Simulation summary

Formula  System  Functional  Remark  Result
(2×1) oxygen-covered W(110) surface (½ ML in threefold sites)  reaction Mo(CO)6 → Mo(CO)5* + CO*, A = 1.13 nm² per cell  optB88-vdW//r²SCAN+rVV10  r2SCAN+rVV10 missed its lab check on barriers  transition-state energy (relative to the separated reactants) -0.45 eV
bare Ru(0001)  reaction Ru(tmm)(CO)3 → Ru(tmm)(CO)3* (between the inhibitors; Ru(tmm)(CO)3 = tricarbonyl(trimethylenemethane)ruthenium) at a full inhibitor layer of acetone (bound by acetone → C3H5O* + ½ H2; 4.4 per nm²), less one molecule per cell,, 1.57 nm² cell, gas at 10 Pa  transition-state theory on rev-vdW-DF2//r²SCAN+rVV10  not checked against measurements; a lower path may exist; from a constrained structure, not a true saddle; the inhibitors move aside, over an unknown barrier; the top may be a constrained point on the way into the layer; with estimated vibrations  Arrhenius activation energy of the reaction from the adsorbed state (250 °C) 0.81 eV; log10 of the rate constant of the reaction from the adsorbed state in s⁻¹ (250 °C) 5.1; log10 of the reverse rate constant in s⁻¹ (250 °C) -11.4; log10 of the reaction probability per collision (250 °C) -7.3
clean TiN (100) facet  Mo(CO)6 adsorbed on a full inhibitor layer of acetylacetone (enol) (bound by Hacac → C5H7O2* + ½ H2; 3.4 per nm²), A = 1.78 nm², P = 10 Pa  transition-state theory on optB88-vdW//r²SCAN+rVV10  not checked against measurements; its electronic state is in doubt; with estimated vibrations  log10 of the equilibrium fractional coverage by the intact molecule, ignoring reactions (250 °C) -8.5
disordered RuO2 layer on Ru(0001), with 3.8 OH per nm² (a model of ruthenium's native oxide)  reaction Mo(NtBu)2(NMe2)2 → C12H29MoN4* + H* (by C-H scission; Mo(NtBu)2(NMe2)2 = bis(tert-butylimido)bis(dimethylamido)molybdenum), 1.57 nm² cell  optB88-vdW//r²SCAN+rVV10  r2SCAN+rVV10 missed its lab check on barriers; includes a change of the surface's moments; its electronic state is in doubt; one patch of a glass that a learned potential made  activation barrier (from the adsorbed state) 1.08 eV
clean NiAl (110) facet  reaction MoO2Cl2 → MoO2Cl* + Cl* at a full inhibitor layer of aniline (bound by aniline → C6H6N* + ½ H2; 4.3 per nm²), A = 0.92 nm², P = 10 Pa  transition-state theory on r²SCAN+rVV10  not checked against measurements; from a constrained structure, not a true saddle; the inhibitors move aside, over an unknown barrier; the top may be a constrained point on the way into the layer; with estimated vibrations  log10 of the prefactor of the reaction from the adsorbed state in s⁻¹ (400 °C) 12.2; log10 of the rate constant of the reaction from the adsorbed state in s⁻¹ (400 °C) 1.6
bare copper(111)  H2 adsorbed on a full inhibitor layer of thiophene (bound by thiophene → C4H3S* + ½ H2; 4.7 per nm²), A = 1.48 nm² per cell  r²SCAN+rVV10  -  shortest distance from the molecule's H to the surface's H 2.58 Å; net Bader charge of the adsorbed molecule 0.00 e
a-Si₃N₄ slab terminated by NH₂ (4.3 nm⁻²) and NH (4.3 nm⁻²)  triisobutylaluminium adsorbed, A = 2.33 nm², P = 10 Pa  transition-state theory on r²SCAN+rVV10  not checked against measurements; one patch of a glass that a learned potential made; the slab has a lower form  log10 of the equilibrium fractional coverage by the intact molecule, ignoring reactions (250 °C) 0.0
a-SiO₂ (4.1 OH/nm²)  reaction O-[C10H23Si]* + HfCp(NMe2)3 → O-Hf(C5H5)(NMe2)2* + [C10H23Si]NMe2 (HfCp(NMe2)3 = (cyclopentadienyl)tris(dimethylamido)hafnium) at a full inhibitor layer of (dimethylamino)dimethyl(octyl)silane (bound by SiMe2(nOct)(NMe2) + H* → SiC10H23* + C2H7N; 2.8 per nm²), A = 1.45 nm² per cell  r²SCAN+rVV10  an unconfirmed saddle; one patch of a glass that a learned potential made; the slab has a lower form  reacting Si-N distance at the transition state 1.89 Å; reacting Hf-O distance at the transition state 2.51 Å; reacting Si-O distance at the transition state 2.22 Å; reacting Hf-N distance at the transition state 2.31 Å
amorphous HfO₂ with no terminating surface groups  reaction HfCp(NMe2)3 → Hf(C5H5)(NMe2)2* + NMe2* (HfCp(NMe2)3 = (cyclopentadienyl)tris(dimethylamido)hafnium), A = 1.19 nm² per cell  HSE06-D3(BJ)//r²SCAN+rVV10  not checked against measurements; one patch of a glass that a learned potential made  reaction energy (from the separated reactants to the adsorbed products, with the surface annealed) -4.39 eV
amorphous MoO3 with 4.1 OH per nm² (a model of molybdenum's native oxide)  reaction [C2H3O2]* + MoCl5 → Cl* + [C2H3O2]MoCl4* at a full inhibitor layer of acetic acid (bound by AcOH + OH* → C2H3O2* + H2O; 4.1 per nm²), less one molecule per cell,, 1.46 nm² cell  optB88-vdW//r²SCAN+rVV10  not checked against measurements; a structure isn't fully relaxed; one patch of a glass that a learned potential made; the reference layer relaxed to a lower form  reaction energy (from the separated reactants to the adsorbed products) -0.87 eV
amorphous Al2O3 with 7.2 OH per nm²  reaction C10H23OSi* + H2 → C10H24OSi + H* at a full inhibitor layer of (dimethylamino)dimethyl(octyl)silane (bound by SiMe2(nOct)(NMe2) + H* → SiC10H23* + C2H7N; 2.7 per nm²), 1.11 nm² cell  optB88-vdW//r²SCAN+rVV10  r2SCAN+rVV10 missed its lab check on layers' densities and losses; one patch of a glass that a learned potential made; the slab has a lower form  reaction energy (from the separated reactants to the adsorbed products) 1.58 eV; reaction energy (from the separated reactants to the separated products) 3.04 eV; desorption energy of the gaseous product 1.46 eV
bare cubic-phase TaN(100) with a distortion  pentakis(dimethylamido)tantalum adsorbed, A = 1.54 nm² per cell  rev-vdW-DF2//r²SCAN+rVV10  not checked against measurements; its electronic state is in doubt; the adsorbed molecule has a nearly broken bond; the ideal slab's distortion is peculiar to this cell  molecular adsorption energy (negative if bound) -2.14 eV